Calculated properties

- am-SiO₂ with a surface F concentration of 4.1 at./nm², N atom (in C8H24MoN4; bonded to 2 C and Mo; one of 3 alike) of reacted Mo(NMe2)4 (inserted into a surface Si-O bond), adsorbed at an areal density of 0.69/nm²: r²SCAN+rVV10 (remark: one small patch, and a learned potential made the glass; the surface is metastable, as it has a lower form; other products may be lower) N-C bond length (min) 1.45 Å, longest N–C bond length 1.46 Å, length of the N–Mo bond 1.95 Å, z − z(top heavy atom of the adsorbate-free surface) 0.7 Å